First-principles data

| Formula | Symmetry | Functional | Remark | Total energy with respect to the Cm configuration with 67% unlike-atom pairs [meV/atom] |
|---|---|---|---|---|
| Ag₂SSe₃SiZn | No. 9 | r²SCANh | doubtful: it includes the strain energy of another functional's geometry | -10.38 |